DFT results

Task: estimate the r2SCAN+rVV10 result for the reaction Al-N + NH3 → Al-NH2 + H-N of one molecule with one Al-N bond in amorphous-phase Al3O3N (at one 1.91 Å bond picked as typical, with the attacked Al bonded to 1 O and 3 N, and the leaving N to 4 Al at angles of 87°, 113° and 114° to the bond, with the molecule beside it, before it reacts) (remark: a learned potential made the glass; other bonds change too).
Answer: Al–N distance (attacked atom to leaving atom) 1.93 Å, distance of the molecule's nitrogen atom from the attacked aluminum atom 3.79 Å, distance between the attacking molecule's nitrogen and the transferring hydrogen 1.02 Å and distance between the leaving N and the transferred H 3.17 Å